First-principles data

At the DFT-r2SCAN level, the (010) face of clinopyroxene CaMgGe₂O₆ (top layer MgO₂, then CaO₂) shows a shift of the outer O atoms toward the vacuum, relative to the slab midplane of -0.02 Å and a shift of the outer Mg atoms toward the vacuum, relative to the slab midplane of -0.44 Å.